Task: estimate the PBE+D3(BJ) result for Mo4S3Se5 [P3m1, #156] (P3m1 configuration, 10% heteroatomic pairs).
Answer: energy difference ΔE with respect to the P3m1 arrangement having 15% dissimilar-atom pairs 1.479 meV per atom